DFT results

crystal, symmetry, case, method, remark, result
Rh₂FeHf₃, P4/mmm, +2.4% isotropic strain within the (001) plane, r²SCAN, doubtful, strain energy per atom 10.31 meV atom⁻¹
Hf2Sn3S2Se8, P3m1, "+4.5% biaxial strain in the (0001) plane, other dimensions held", r2SCAN+D3(BJ), doubtful: two programs disagree under rev-vdW-DF2, strain energy per atom 43.24 meV atom⁻¹
Sn6Ge5Si5, P3m1, "+2% biaxial strain in the (0001) plane, other dimensions held", r²SCAN, -, strain energy per atom 9.703 meV atom⁻¹; average in-plane stress (tensile positive) 2.955 GPa
Cu₃PSe₄, Pmn2₁, "under biaxial strain of -3% in the (001) plane, other dimensions fixed", PET-OMat-S (machine-learned potential), -, strain energy per atom 19.01 meV atom⁻¹; average in-plane stress (tensile positive) -5.127 GPa
In₂MgS₄, P6₃mc, "ε = +1% along [1-100], all other strain components zero", r2SCAN+D3(BJ), -, "strain energy per atom 0.640 meV atom⁻¹; uniaxial stress (+ tensile, − compressive) 0.948 GPa"
PtSn₂S₃Se₃, P3m1, +1.6% isotropic strain within the (0001) plane, rev-vdW-DF2, -, strain energy per atom 4.593 meV atom⁻¹; average in-plane stress (tensile positive) 1.970 GPa
beta-GaSe, P6₃/mmc, uniaxially strained by +1% along [11-20], MACE-MPA-0+D3(BJ) (machine-learned potential), -, "strain energy per atom 0.607 meV atom⁻¹; uniaxial stress (+ tensile, − compressive) 0.775 GPa"
CoFeB₂, Amm2, +3% isotropic strain within the (100) plane, PET-OMat-S (machine-learned potential), -, strain energy per atom 15.84 meV atom⁻¹; average in-plane stress (tensile positive) 10.32 GPa
TiZr₂CN₂, P3m1, under +1.2% shear between [0001] and [1-100], PET-OMAD-S (machine-learned potential), -, strain energy per atom 0.953 meV atom⁻¹; shearing stress 2.213 GPa
Sn₅STe₄, R-3m, "under biaxial strain of +2% in the (10-10) plane, other dimensions fixed", r²SCAN, -, strain energy per atom 7.771 meV atom⁻¹; average in-plane stress (tensile positive) 1.974 GPa
HfSc₅N₆, C2/m, uniaxially strained by -1% along [100], PET-OMAD-S (machine-learned potential), -, "strain energy per atom 1.388 meV atom⁻¹; uniaxial stress (+ tensile, − compressive) -4.014 GPa"
K2CuAuCl6, I4/mmm, +0.5% biaxial strain in the (001) plane, PBEsol, -, strain energy per atom 0.048 meV atom⁻¹; average in-plane stress (tensile positive) 0.309 GPa
brownmillerite Sr2In2O5, Ima2, "+1.6% biaxial strain in the (100) plane, other dimensions held", r²SCAN, -, strain energy per atom 5.452 meV atom⁻¹; average in-plane stress (tensile positive) 3.691 GPa
anatase TiO₂, I4₁/amd, under +2.25% shear between [001] and [100], GFN1-xTB (tight binding), -, strain energy per atom 0.635 meV atom⁻¹; shearing stress 0.956 GPa
WMo₃Zr₂O₁₆, P1, -0.5% isotropic strain within the (001) plane, PET-OMAD-S (machine-learned potential), -, strain energy per atom 0.368 meV atom⁻¹; average in-plane stress (tensile positive) -0.942 GPa
NiPt₂Co₃Pd₂, I-4m2, "under biaxial strain of +1.5% in the (100) plane, other dimensions fixed", EAM (force field), -, strain energy per atom 8.019 meV atom⁻¹; average in-plane stress (tensile positive) 6.438 GPa
Mg₄SrBa₃, P4/mmm, uniaxially strained by -1.5% along [001], r²SCAN, doubtful, strain energy per atom 0.275 meV atom⁻¹
TaP, I4₁md, +3% isotropic strain within the (100) plane, SCAN, -, strain energy per atom 29.04 meV atom⁻¹; average in-plane stress (tensile positive) 10.08 GPa
YLa₇O₁₂, Pm, +0.8% isotropic strain within the (001) plane, r²SCAN, -, strain energy per atom 1.128 meV atom⁻¹; average in-plane stress (tensile positive) 1.646 GPa
YFe₂O, Imma, uniaxially strained by -1% along [010], PBEsol, doubtful, strain energy per atom 1.791 meV atom⁻¹
AlMn₂B₂ MAB phase, -, uniaxially strained by -1% along [001], CHGNet 0.3.0 (machine-learned potential), -, "strain energy per atom 0.235 meV atom⁻¹; uniaxial stress (+ tensile, − compressive) -0.909 GPa"
In3Sc2N5, C2/m, "+3% uniaxial strain along [001], other dimensions held", PET-OMAD-S (machine-learned potential), -, "strain energy per atom 11.24 meV atom⁻¹; uniaxial stress (+ tensile, − compressive) 9.845 GPa"
MoPt2Se5Te, Cm, -0.75% uniaxial strain along [010], r2SCAN+rVV10, -, "strain energy per atom 0.471 meV atom⁻¹; uniaxial stress (+ tensile, − compressive) -0.838 GPa"
VCrB2, Amm2, +0.75% biaxial strain in the (001) plane, PET-OMAD-S (machine-learned potential), -, strain energy per atom 1.797 meV atom⁻¹; average in-plane stress (tensile positive) 4.448 GPa